First-principles data

| formula | space group | system | method | result |
|---|---|---|---|---|
| Cu2HgSiSe4 | I-42m | (101) surface, ending in half a plane of Hg over Se | r2SCAN meta-GGA | avg. surface energy γ<sub>s</sub> 0.37 J/m^2; mean direction-averaged surface stress (tensile positive) -0.2 N/m |
| CaIrO<sub>4</sub>(11-1) | P2<sub>1</sub>, no. 4 | O-terminated, with O, O and Ca beneath and, on the other side, O-terminated, with O, O and O beneath | r2SCAN meta-GGA | avg. surface energy γ<sub>s</sub> 0.78 J/m^2; mean direction-averaged surface stress (tensile positive) 1.2 N/m |
| Sr<sub>11</sub>Mg<sub>2</sub>Si<sub>10</sub>(001) | C2/m, no. 12 | Mg-terminated, with Si beneath and, on the other side, Sr-terminated, with Sr and Si beneath | r2SCAN meta-GGA | avg. surface energy γ<sub>s</sub> 0.88 J/m^2; mean direction-averaged surface stress (tensile positive) 0.5 N/m |
| α″-Fe<sub>8</sub>N(110) | - | terminated by 4 Fe, with Fe<sub>4</sub>N beneath and, on the other side, Fe<sub>4</sub>N-terminated, with 4 Fe beneath | r2SCAN meta-GGA | avg. surface energy γ<sub>s</sub> 2.24 J/m^2; mean direction-averaged surface stress (tensile positive) 1.6 N/m |
| ordered Hg<sub>0.2</sub>Cd<sub>0.8</sub>Te(01-120) | R3m, no. 160 | HgCd<sub>4</sub>Te<sub>5</sub>-terminated, with HgCd<sub>4</sub>Te<sub>5</sub> beneath | r²SCAN+rVV10 | avg. surface energy γ<sub>s</sub> 0.35 J/m^2; mean direction-averaged surface stress (tensile positive) 0.3 N/m |
| BiIn<sub>3</sub>Te<sub>2</sub>(101) | I4/mmm, no. 139 | Bi-terminated, with In beneath and, on the other side, In-terminated, with Te, In and Te beneath | r²SCAN+rVV10 | avg. surface energy γ<sub>s</sub> 0.56 J/m^2; mean direction-averaged surface stress (tensile positive) 0.6 N/m |
| NaMo<sub>6</sub>Cl<sub>13</sub>(001) | P-1, no. 2 | Cl-terminated, with Cl and Cl beneath and, on the other side, Na-terminated, with Cl beneath | r²SCAN+U+rVV10 | avg. surface energy γ<sub>s</sub> 0.27 J/m^2; empty surface state depth below E<sub>C</sub> 0.25 eV; mean direction-averaged surface stress (tensile positive) 0.0 N/m |
| SmAu3Al7 | R-3c | (01-12) face, outermost layer Au, subsurface Al and, on the other side, outermost layer Al, subsurface Al and AuAl | r2SCAN meta-GGA | avg. surface energy γ<sub>s</sub> 1.37 J/m^2; mean direction-averaged surface stress (tensile positive) 1.1 N/m |
| YbAg<sub>2</sub>(101) | I4/mmm, no. 139 | terminated by a half-occupied layer of Ag, with Yb beneath and, on the other side, terminated by a half-occupied layer of Ag, with Ag beneath | r2SCAN meta-GGA | avg. surface energy γ<sub>s</sub> 1.08 J/m^2; mean direction-averaged surface stress (tensile positive) 0.3 N/m |
| BaLaCuS3 | Pnma | (001) surface, ending in Ba over S and, on the other side, ending in Cu over S | r2SCAN meta-GGA | avg. surface energy γ<sub>s</sub> 0.59 J/m^2; mean direction-averaged surface stress (tensile positive) 0.7 N/m |
| TaFe<sub>2</sub>(0001) | P6<sub>3</sub>/mmc, no. 194 | Ta-terminated, with Fe beneath and, on the other side, terminated by 3 Fe, with Ta beneath | r2SCAN meta-GGA | avg. surface energy γ<sub>s</sub> 2.89 J/m^2; mean direction-averaged surface stress (tensile positive) 2.1 N/m |
| MgIn<sub>2</sub>SnAs<sub>4</sub>(110) | I-42m, no. 121 | MgSnAs<sub>2</sub>-terminated, with In<sub>2</sub>As<sub>2</sub> beneath and, on the other side, In<sub>2</sub>As<sub>2</sub>-terminated, with MgSnAs<sub>2</sub> beneath | r²SCAN+rVV10 | avg. surface energy γ<sub>s</sub> 0.74 J/m^2; mean direction-averaged surface stress (tensile positive) 0.5 N/m |
| alpha-TiPd(101) | - | terminated by a half-occupied layer of Pd, with Pd beneath and, on the other side, terminated by a half-occupied layer of Pd, with Ti beneath | r2SCAN meta-GGA | avg. surface energy γ<sub>s</sub> 2.00 J/m^2; mean direction-averaged surface stress (tensile positive) 0.8 N/m |
| ScZr<sub>2</sub>Cu<sub>3</sub>Al<sub>3</sub>(131) | Amm2, no. 38 | CuAl-terminated, with Zr beneath and, on the other side, terminated by 2 Cu, with ScZr beneath | r2SCAN meta-GGA | avg. surface energy γ<sub>s</sub> 1.75 J/m^2; mean direction-averaged surface stress (tensile positive) 1.6 N/m |
| SrNiSn<sub>3</sub>(001) | I4mm, no. 107 | Sr-terminated, with Sn beneath and, on the other side, Ni-terminated, with 2 Sn beneath | r2SCAN meta-GGA | avg. surface energy γ<sub>s</sub> 0.79 J/m^2; mean direction-averaged surface stress (tensile positive) -0.4 N/m |
| Pt<sub>2</sub>ZnAl(101) | P4/mmm, no. 123 | Zn-terminated, with Pt beneath and, on the other side, Pt-terminated, with Al beneath | r2SCAN meta-GGA | avg. surface energy γ<sub>s</sub> 1.56 J/m^2; mean direction-averaged surface stress (tensile positive) 2.7 N/m |
| Ca3WO6 | P21/c | (001) surface, ending in O over Ca and, on the other side, ending in O over O and CaW | r2SCAN meta-GGA | avg. surface energy γ<sub>s</sub> 1.13 J/m^2; occupied surface-state level above the bulk VBM 0.61 eV; mean direction-averaged surface stress (tensile positive) 0.3 N/m |
| SrGaGe(0001) | P6<sub>3</sub>/mmc, no. 194 | Ge-terminated, with Ga beneath and, on the other side, Sr-terminated, with Ge beneath | r2SCAN meta-GGA | avg. surface energy γ<sub>s</sub> 0.94 J/m^2; mean direction-averaged surface stress (tensile positive) 0.7 N/m |
| C10H14N2O8P2Zn2 | P21/c | (10-2) surface, ending in H (out of ZnH) over C (out of CPO), N, H, C and H and, on the other side, ending in H over O, PO (out of CPO), Zn (out of ZnH) and 2 O | r²SCAN+rVV10 | avg. surface energy γ<sub>s</sub> 0.34 J/m^2; mean direction-averaged surface stress (tensile positive) 0.0 N/m |
| ordered Mg<sub>0.5</sub>Hg<sub>0.5</sub>Se(10-10) | P3m1, no. 156 | MgSe-terminated, with HgSe beneath and, on the other side, HgSe-terminated, with MgSe beneath | r²SCAN+rVV10 | avg. surface energy γ<sub>s</sub> 0.41 J/m^2; mean direction-averaged surface stress (tensile positive) 0.2 N/m |
| WFe<sub>4</sub>Pt(100) | F-43m, no. 216 | terminated by a half-occupied layer of Fe, with W beneath and, on the other side, terminated by a half-occupied layer of Fe, with Pt beneath | r2SCAN meta-GGA | avg. surface energy γ<sub>s</sub> 2.51 J/m^2; mean direction-averaged surface stress (tensile positive) 2.8 N/m |
| Sr<sub>4</sub>Ti<sub>4</sub>O<sub>11</sub>(100) | Amm2, no. 38 | Ti<sub>2</sub>O<sub>3</sub>-terminated, with 2 O beneath and, on the other side, terminated by 2 O, with 2 Sr beneath | r2SCAN meta-GGA | avg. surface energy γ<sub>s</sub> 1.10 J/m^2; mean direction-averaged surface stress (tensile positive) 1.4 N/m |
| Ba<sub>3</sub>Sc<sub>2</sub>WO<sub>9</sub>(01-11) | P-3m1, no. 164 | O-terminated, with Ba<sub>3</sub>O beneath and, on the other side, Sc<sub>2</sub>WO<sub>6</sub>-terminated, with O beneath | r2SCAN meta-GGA | avg. surface energy γ<sub>s</sub> 1.16 J/m^2; occupied surface-state level above the bulk VBM 0.60 eV; empty surface state depth below E<sub>C</sub> 0.14 eV; mean direction-averaged surface stress (tensile positive) 1.6 N/m |
| ternary skutterudite Rh<sub>2</sub>Ge<sub>3</sub>Se<sub>3</sub>(01-12) | - | terminated by 2 Ge, with 2 Se beneath and, on the other side, Se-terminated, with Ge beneath | r2SCAN meta-GGA | avg. surface energy γ<sub>s</sub> 1.11 J/m^2; mean direction-averaged surface stress (tensile positive) -0.1 N/m |